According to DFT-r2SCAN, copper pyrophosphate (Cu2P2O7) in Fdd2, no. 43 has a shear modulus G of 48 GPa and a Young's modulus of elasticity of 127 GPa.
At the DFT-r2SCAN level, N4Si2Ti in C2/m, no. 12 shows a calculated smallest direct band-gap energy Eg,dir of 2.49 eV.
At the r²SCAN+rVV10 level, a (114)-oriented Al3Cu2FeTe8Zn surface in Cmm2, no. 35 shows a surface energy per unit area of 0.53 J/m2.
At the DFT-r2SCAN level, Ni5Zn in P63/mcm, no. 193 shows a largest site-resolved magnetic moment of 0.63 Bohr magnetons, a saturation magnetisation μ_0M_s of 0.48 T, a Fermi-level spin polarization magnitude of 64 % and an energy of the lowest non-ferromagnetic order relative to the ferromagnetic state of 32 meV per magnetic atom.
According to DFT-r2SCAN, Ag4GaVO6 in Pmn21 has an average volume per atom of 14.5 Å3/atom.
At the DFT-r2SCAN level, MgMnSc4 in F-43m, no. 216 (element: Mn) shows a main component Vzz of the manganese EFG tensor of 1.81 10²¹ V/m², a Mn quadrupolar asymmetry parameter ηQ of 0.00, a ⁵⁵Mn nuclear quadrupole coupling constant of 14.45 MHz and a frequency of the highest ⁵⁵Mn nuclear quadrupole resonance line of 4.34 MHz.
At the r²SCAN+rVV10 level, BiCuInSe4 in C2/m, no. 12 shows a volumetric mass density of 6.59 g/cm3, an energy above the convex hull of competing phases of 34 meV/atom, a cohesion energy of 3.31 eV/atom and an electronic density of states at the Fermi level N(EF) of 0.05 per eV per atom.
At the DFT-r2SCAN level, GeO5SiZn in P-1, no. 2 shows a calculated VBM–CBM gap of 3.87 eV.
At the r²SCAN+DMFT at 600 K, paramagnetic level, Mo2N4V in Pnnm, no. 58 (double counting: following, bands: r2scan, kelvin: 600) shows a DMFT gap in the paramagnetic phase of 0.0 eV and a largest equal-time local moment along one axis in DMFT of 1.66 Bohr magnetons.
At the r²SCAN+rVV10 level, O3Se2Te2 in P1, no. 1 shows a calculated smallest direct band-gap energy Eg,dir of 1.37 eV.
At the AFQMC on cohesion (with the RPA's size correction) level, zinc-blende boron phosphide shows an AFQMC atomization energy per atom of 5.26 eV/atom and a proportion of the cohesion energy arising from correlation effects of 35 %. In the lab, it shows a cohesive energy of 5.04 eV per atom (heats of formation).
According to DFT-r2SCAN, Ba4SnIr2O12 in R-3m has a volumetric mass density of 7.74 g/cm3, an energy above the convex hull of competing phases of 14 meV/atom and a cohesion energy of 5.19 eV/atom.